First-principles data

## CrCuTe4 (P2/m, No. 10), (100) plane strained biaxially by +3%, remaining dimensions unchanged
MACE-MPA-0 (machine-learned potential) results
lowest optical phonon at the zone centre (negative if imaginary): 45.17 cm⁻¹

## Si2Ge3C (Imm2, No. 44)
revTPSS results
remark: doubtful: it includes the strain energy of another functional's geometry
formation energy: 0.3 eV/atom